Simulation summary

compound  case  method  remark  result
Si0.5Ge0.5(100)-2×1 with 1 ML of H (one on every dimer atom)  C atom (in C4H10Al; bonded to 3 H and C; one of 2 alike) of reacted AlEt3 (split into C4H10Al (on Ge) and C2H5 (on Si)), coverage 0.82 per nm²  HSE06 ΔSCF on r2SCAN+rVV10 geometries  its lab check passed, but had no case like this; one random arrangement of the alloy; other products may be lower  C 1s binding energy (referenced to the vacuum level of the adsorbate-free surface, calibrated to one measured line) 289.49 eV
pristine am-InGaZnO4 surface  C atom (bonded to 3 H and N; one of 6 alike) of intact adsorbed ZrCp(NMe2)3, coverage 0.86 per nm²  PBEsol ΔSCF on r2SCAN+rVV10 geometries  its lab check passed, but had no case like this; one small patch, and a learned potential made the glass; at best metastable, as a reacted form is lower  C 1s binding energy (referenced to the vacuum level of the adsorbate-free surface, calibrated to one measured line) 290.93 eV
SiO2(101) (α-cristobalite, single SiOH: 4.9 nm⁻²)  C atom (in C6H15HfO3; bonded to H, O and 2 C; one of 2 alike) of the adsorbed product of the step O-Hf(OiPr)3* + H2O → O-Hf(OH)(OiPr)2* + iPrOH (earlier: Hf(OiPr)4 monomer binds at O-H and loses OiPr as iPrOH), coverage 0.61 per nm²  HSE06 ΔSCF on r2SCAN+rVV10 geometries  its lab check passed, but had no case like this; the product may have lower forms  C 1s binding energy (referenced to the vacuum level of the adsorbate-free surface, calibrated to one measured line) 292.05 eV
clean NiAl(110) surface  C atom (bonded to 3 H and C; one of 4 alike) of intact adsorbed Si(OEt)4, coverage 1.08 per nm²  PBEsol ΔSCF on r2SCAN+rVV10 geometries  its lab check passed, but had no case like this; partly dissociated, with a bond stretched by over 18%; the hole is probably overscreened in this small cell  C 1s binding energy (referenced to the Fermi level, calibrated to one measured line) 285.01 eV
0.25 ML O(fcc)/Ir(111)-(2×2)  C atom (bonded to H, 2 C and Ir; one of 7 alike) of intact adsorbed (1,3-cyclohexadiene)(methylcyclopentadienyl)iridium, coverage 0.98 per nm²  r2SCAN ΔSCF on r2SCAN+rVV10 geometries  its lab check passed, but had no case like this  C 1s binding energy (referenced to the Fermi level, calibrated to one measured line) 284.69 eV
hydroxylated monoclinic HfO2(-111), with 2.3 terminal OH and 2.3 bridging OH per nm²  C atom (in C4H11HfN2; bonded to 3 H and N; one of 3 alike) of the adsorbed product of the step O-Hf(NMe2)3* → O-Hf(NMe2)(NMeCH2)* + HNMe2 (earlier: Hf(NMe2)4 binds at O-H and loses NMe2 as HNMe2), coverage 0.76 per nm²  r2SCAN ΔSCF on r2SCAN+rVV10 geometries  its lab check passed, but had no case like this; the product may have lower forms  C 1s binding energy (referenced to the vacuum level of the adsorbate-free surface, calibrated to one measured line) 290.56 eV
gaseous tetrakis(tert-butoxo)hafnium (Hf(OtBu)4)  C atom (bonded to O and 3 C; one of 4 alike), isolated molecule  HSE06 ΔSCF on r2SCAN+rVV10 geometries  its lab check passed, but lacked some of these elements  C 1s core ionization energy (vacuum-level reference, calibrated using one measured peak) 291.85 eV; shift in C 1s core ionisation energy relative to carbon attached to 4 H in CH4 gas 1.01 eV
bare NiSi(010), in the setting Pnma, whose b is the shortest axis  C atom (bonded to 3 H and C) of intact adsorbed acetic acid, coverage 0.89 per nm²  r2SCAN ΔSCF on r2SCAN+rVV10 geometries  its lab check passed, but had no case like this; the thin slab distorts; the surface is metastable, as it has a lower form; at best metastable, as a reacted form is lower  C 1s binding energy (referenced to the Fermi level, calibrated to one measured line) 284.72 eV
gaseous trimethoxy(phenyl)silane (SiPh(OMe)3)  C atom (bonded to H and 2 C; C-C 1.39 to 1.40 Å; one of 2 alike), isolated molecule  RPBE ΔSCF on r2SCAN+rVV10 geometries  -  C 1s core ionization energy (vacuum-level reference, calibrated using one measured peak) 289.95 eV; shift in C 1s core ionisation energy relative to carbon attached to 4 H in CH4 gas -0.89 eV
amorphous Al2O3 surface at a coverage of 7.2 OH per nm²  C atom (bonded to 3 H and C; one of 3 alike) of intact adsorbed AlEt3, coverage 0.90 per nm²  PBEsol ΔSCF on r2SCAN+rVV10 geometries  its lab check passed, but had no case like this; one small patch, and a learned potential made the glass; the surface is metastable, as it has a lower form  C 1s binding energy (referenced to the vacuum level of the adsorbate-free surface, calibrated to one measured line) 288.97 eV
bare Mo(110)  C atom (in C3H7Si; bonded to 3 H and C) of reacted Si(nPr)Cl3 (split into C3H7Si (on Mo) and 3 × Cl (on Mo)), coverage 0.89 per nm²  PBEsol ΔSCF on r2SCAN+rVV10 geometries  its lab check passed, but had no case like this; other products may be lower; the hole is probably overscreened in this small cell; a charge-transfer final state, so the main line may lie higher  C 1s binding energy (referenced to the Fermi level, calibrated to one measured line) 285.19 eV
gaseous 1-methoxy-2-methyl-2-propanol (Hmmp)  C atom (bonded to 3 H and C; one of 2 alike), isolated molecule  r2SCAN ΔSCF on r2SCAN+rVV10 geometries  -  C 1s core ionization energy (vacuum-level reference, calibrated using one measured peak) 290.30 eV; shift in C 1s core ionisation energy relative to carbon attached to 4 H in CH4 gas -0.54 eV; ΔBE_initial(C 1s) vs. C bonded to 4 H in CH4(g) 0.12 eV; final-state relaxation contribution to the C 1s chemical shift from carbon bonded to 4 hydrogen atoms in the free CH4 molecule -0.66 eV
bare Cu(111)  C atom (bonded to 3 H and C) of intact adsorbed EtI, coverage 1.14 per nm²  RPBE ΔSCF on r2SCAN+rVV10 geometries  its lab check passed, but had no case like this  C 1s binding energy (referenced to the Fermi level, calibrated to one measured line) 285.11 eV
β-Si3N4(0001) with 6.0 NH2 and 6.0 NH per nm²  C atom (in C12H27HfO3; bonded to O and 3 C; one of 3 alike) of the adsorbed product of the step N-H* + Hf(OtBu)4 → N-Hf(OtBu)3* + tBuOH, coverage 0.67 per nm²  HSE06 ΔSCF on r2SCAN+rVV10 geometries  its lab check passed, but had no case like this; the product may have lower forms  C 1s binding energy (referenced to the vacuum level of the adsorbate-free surface, calibrated to one measured line) 290.76 eV
bare Si(100) slab with p(2×2) dimer buckling  C atom (bonded to H and 2 C; one of 2 alike) of intact adsorbed benzene, coverage 0.85 per nm²  PBEsol ΔSCF on r2SCAN+rVV10 geometries  -  C 1s binding energy (referenced to the vacuum level of the adsorbate-free surface, calibrated to one measured line) 289.11 eV
clean RuAl(110) surface  C atom (in C4H4S; bonded to H and 2 C, and to Ru of the surface) of reacted thiophene (rearranged), coverage 1.00 per nm²  RPBE ΔSCF on r2SCAN+rVV10 geometries  its lab check passed, but had no case like this; other products may be lower  C 1s binding energy (referenced to the Fermi level, calibrated to one measured line) 284.36 eV
adsorbate-free Co(0001)  C atom (in CH3O2S; bonded to 3 H and S) of reacted MeSO3H (split into CH3O2S (on Co) and OH (on Co)), coverage 1.19 per nm²  r2SCAN ΔSCF on r2SCAN+rVV10 geometries  its lab check passed, but had no case like this; other products may be lower  C 1s binding energy (referenced to the Fermi level, calibrated to one measured line) 285.19 eV
clean TiN(100) surface  C atom (bonded to 2 H, C and I) of intact adsorbed EtI, coverage 0.86 per nm²  RPBE ΔSCF on r2SCAN+rVV10 geometries  its lab check passed, but had no case like this  C 1s binding energy (referenced to the Fermi level, calibrated to one measured line) 285.08 eV
gaseous tris(tert-butoxo)bismuth (Bi(OtBu)3)  C atom (bonded to 3 H and C; one of 9 alike), isolated molecule  HSE06 ΔSCF on r2SCAN+rVV10 geometries  its lab check passed, but lacked some of these elements  C 1s core ionization energy (vacuum-level reference, calibrated using one measured peak) 290.01 eV; shift in C 1s core ionisation energy relative to carbon attached to 4 H in CH4 gas -0.83 eV
adsorbate-free Ru(0001)  C atom (in C9H10O3Ru; bonded to O, and to 3 Ru of the surface) of reacted tricarbonyl(2,3-dimethylbutadiene)ruthenium (split into C8H10O2Ru (on Ru) and CO (on Ru)), coverage 0.99 per nm²  r2SCAN ΔSCF on r2SCAN+rVV10 geometries  its lab check passed, but had no case like this; other products may be lower  C 1s binding energy (referenced to the Fermi level, calibrated to one measured line) 284.79 eV
adsorbate-free Ta(110)  C atom (in C8H10O2Ru; bonded to O and Ru, and to 3 Ta of the surface; one of 2 alike) of the adsorbed product of the step Ru(dmbd)(CO)3 → Ru(dmbd)(CO)2* + CO* (dmbd = 2,3-dimethylbutadiene), coverage 0.81 per nm²  RPBE ΔSCF on r2SCAN+rVV10 geometries  its lab check passed, but had no case like this; the product may have lower forms  C 1s binding energy (referenced to the Fermi level, calibrated to one measured line) 284.42 eV
gaseous triisobutylaluminium (Al(iBu)3)  C atom (bonded to H and 3 C; one of 3 alike), isolated molecule  r2SCAN ΔSCF on r2SCAN+rVV10 geometries  its lab check passed, but lacked some of these elements  C 1s core ionization energy (vacuum-level reference, calibrated using one measured peak) 290.37 eV; shift in C 1s core ionisation energy relative to carbon attached to 4 H in CH4 gas -0.47 eV; ΔBE_initial(C 1s) vs. C bonded to 4 H in CH4(g) 0.72 eV; final-state relaxation contribution to the C 1s chemical shift from carbon bonded to 4 hydrogen atoms in the free CH4 molecule -1.19 eV
adsorbate-free Al(111)  C atom (in CO; bonded to O, and to Al of the surface) of the adsorbed product of the step Ru(dmbd)(CO)3 → Ru(dmbd)(CO)2* + CO* (dmbd = 2,3-dimethylbutadiene), coverage 0.91 per nm²  RPBE ΔSCF on r2SCAN+rVV10 geometries  its lab check passed, but had no case like this; the product may have lower forms  C 1s binding energy (referenced to the Fermi level, calibrated to one measured line) 285.52 eV
clean c-TaN(100) with a distorted structure  C atom (in C2H6N; bonded to 3 H and N; one of 2 alike) of reacted SiMe3(NMe2) (split into C3H9Si (on N) and C2H6N (on Ta)), coverage 0.65 per nm²  r2SCAN ΔSCF on r2SCAN+rVV10 geometries  its lab check passed, but had no case like this; the thin slab distorts; the surface is metastable, as it has a lower form; the slab is probably too thin, so it may be 0.4 eV off; other products may be lower  C 1s binding energy (referenced to the Fermi level, calibrated to one measured line) 285.99 eV
hydroxylated monoclinic ZrO2(-111), with 4.5 bridging OH per nm²  C atom (in C5HF6O2; bonded to H and 2 C) of reacted hexafluoroacetylacetone (enol) (split into C5HF6O2 (on Zr) and H (on O)), coverage 0.75 per nm²  HSE06 ΔSCF on r2SCAN+rVV10 geometries  its lab check passed, but had no case like this; other products may be lower  C 1s binding energy (referenced to the vacuum level of the adsorbate-free surface, calibrated to one measured line) 290.14 eV
zinc-blende ZnS(110), with one H2S for each top Zn, a third of them split into SH and H  C atom (in C3H9Si; bonded to 3 H and Si; one of 3 alike) of the adsorbed product of the step S-H* + SiMe3(NMe2) → S-SiMe3* + HNMe2, coverage 0.82 per nm²  HSE06 ΔSCF on r2SCAN+rVV10 geometries  its lab check passed, but had no case like this; the surface is metastable, as it has a lower form; the product may have lower forms  C 1s binding energy (referenced to the vacuum level of the adsorbate-free surface, calibrated to one measured line) 289.21 eV